Simulation summary

When the gas-phase reaction PBr3 + H2O → PBr2(OH) + HBr is calculated with CCSD(T)//PBE0-D3(BJ) (remark: not checked against measurements; the barrier from the reactants' complex may be much higher), the activation enthalpy at 298 K (one step, from separated reactants) is 183.0 kJ/mol.
We ran ωB97M-V//ωB97X-D3(BJ) on the gas-phase reaction Hf(CH3)2Cp2 + SiH3NHSiH3 → Hf(N(SiH3)2)(CH3)Cp2 + CH4 (second reactant: a molecular model of an imide bridge; surface modeled: silicon nitride) (remark: not checked against measurements) and found that its activation enthalpy at 298 K (from separated reactants, singlet path) is 55.0 kJ/mol.
We ran ωB97M-V//PBE0-D3(BJ) on the gas-phase reaction Zr(MeCp)(OiPr)3 → Zr(MeCp)(OH)(OiPr)2 + propene (remark: not checked against measurements) and found that its activation enthalpy at 298 K (one step) is 264.2 kJ/mol, its Gibbs energy of activation at 298 K and 1 bar (one step) is 262 kJ/mol, its Gibbs energy of activation at 500 K and 1 bar (one step) is 261 kJ/mol and its Gibbs energy of activation at 700 K and 1 bar (one step) is 260 kJ/mol.
When gas-phase abstraction from SiH3CH3 by OH to form SiH3CH2 and H2O is calculated with CCSD(T)//ωB97X-D3(BJ) (remark: the same calculation in ωB97M-V missed its lab check on activation energies), the activation enthalpy at 298 K (from separated reactants, doublet path) is 10.4 kJ/mol.
When the homogeneous gas reaction WOF4 + HI → W(OH)F4I (addition route) is calculated with r²SCAN-D4//ωB97X-D3(BJ) (remark: not checked against measurements), the activation enthalpy at 298 K (from separated reactants, singlet path) is 74.8 kJ/mol.
We ran PBE0-D3(BJ)//ωB97X-D3(BJ) on the gas-phase oxidative addition Pt(CH3)2(cod) + CH4 → PtH(CH3)3(cod) (cod: 1,5-cyclooctadiene) (remark: the same calculation in ωB97M-V missed its lab check on activation energies) and found that its activation enthalpy at 298 K (from separated reactants, singlet path) is 199.8 kJ/mol.
We ran ωB97M(2)//PBE0-D3(BJ) on the gas-phase reaction Nb(OtBu)5 + NH3 → Nb(NH2)(OtBu)4 + tBuOH (remark: not checked against measurements; the saddle lies below the separated products; the barrier from the reactants' complex may be much higher) and found that its activation enthalpy at 298 K (one step, from separated reactants) is 17.9 kJ/mol.
We ran PBE0-D3(BJ)//ωB97X-D3(BJ) on the gas-phase reaction MoOF4 + Si(NH2)(OSiH3)3 → Mo(OSi(OSiH3)3)(NH2)F4 (second reactant: a molecular model of an amino group on oxide; surface modeled: silicon oxynitride) (remark: not checked against measurements) and found that its activation enthalpy at 298 K (from separated reactants, singlet path) is 82.3 kJ/mol.